Simulation summary

orthorhombic perovskite praseodymium cobaltite by r²SCAN => volumetric mass density 7.56 g cm⁻³ [measured: density 7.575 g/cm³ (perovskite, from unit-cell volume)]
FePd2Ge3 (Pnma), double counting: fixed, bands: r2scan, kelvin: 600 by r2SCAN+DMFT at 600 K with a fixed double counting, paramagnetic => PM-state E_gap (DMFT) 0.0 eV, largest PM-state long-lived site magnetic moment along one axis calculated with DMFT 0.82 μ_B, largest DMFT instantaneous on-site magnetic moment (z component) 1.88 μ_B
Ga3Br5 (I41/acd) by r2SCAN+rVV10 => formation energy -0.81 eV atom⁻¹
SrCuS2O6 (P21) by r²SCAN (remark: the magnetic order is undecided) => net magnetization 0.03 Bohr magnetons per atom
Mn4ZnGa (0001) (P3m1) by r²SCAN => surface energy γ 1.58 J m⁻²
MnSi2 (C2/m) by r²SCAN => shear modulus 150 GPa, elastic modulus (E) 362 GPa
InVO4 (indium vanadate) (Pban), (010) slab by r²SCAN => ionisation energy 8.02 eV
Mg2Ga2PN5 (Pca21) by r2SCAN+rVV10 => volumetric mass density 4.36 g cm⁻³, E_compound − E_competing phases 45 meV/atom, cohesive energy 4.67 eV atom⁻¹
PtCu2P2 (Cmmm) by r2SCAN+rVV10 => volumetric mass density 7.86 g cm⁻³, E_compound − E_competing phases 423 meV/atom, cohesive energy 4.35 eV atom⁻¹, total density of states (TDOS) at EF 0.40 per eV per atom
CaNiScO4 (P21/c) by r2SCAN+U => volumetric mass density 4.53 g cm⁻³, E_compound − E_competing phases 46 meV/atom
Ni2InRuO6 (R3) by r2SCAN+U => calculated min. direct gap 1.12 eV
RuIrSe4 (P-3m1) by r2SCAN+rVV10 => net magnetization 0.00 Bohr magnetons per atom
Co3O2(TeO3) (P1) by r2SCAN+U+rVV10 => average volume per atom 12.4 Å3/atom
marcasite iron ditelluride (Pnnm) by r²SCAN => shear modulus 80 GPa, elastic modulus (E) 188 GPa
SrCaAgF5 (P4/mmm) by r²SCAN => average volume per atom 18.9 Å3/atom
HfFeP (101) (Pnma) by r²SCAN => surface energy γ 2.20 J m⁻²
Ti2W3C3 (C2/m) by r²SCAN => bulk modulus K 302 GPa
Zn3O2Te (I4/mmm) by r2SCAN+rVV10 => net magnetization 0.00 Bohr magnetons per atom
SnMoO5 (Cc) by r2SCAN+rVV10 => formation energy -1.90 eV atom⁻¹
Ba4Ag2PbBi2Te6 (R-3m) by r2SCAN+rVV10 => shear modulus 15 GPa, elastic modulus (E) 40 GPa
LaNdMn2As2Te2 (P21/m) by r2SCAN+rVV10 => volumetric mass density 6.15 g cm⁻³, E_compound − E_competing phases 9 meV/atom
TiTaMoAu (P4/nmm) by a learned potential, on a structure that the potential relaxed and DFT didn't => mean atomic volume of the structure optimised with a machine-learned potential and not with DFT 16.51 Å3/atom, MLIP formation energy (MLIP-relaxed structure, no DFT relaxation) -0.236 eV atom⁻¹, MLIP energy above competing phases (MLIP-relaxed structure, no DFT relaxation) 80 meV/atom
CuFeO2 (cuprous ferrite) (R-3), transition: either by HSE06 fit to orders => Curie–Weiss temperature ΘCW from a spin-model fit to HSE06 energies of magnetic orders -963 K
Ni3GaAl3 (Ia-3d) by r²SCAN => shear modulus 94 GPa, elastic modulus (E) 234 GPa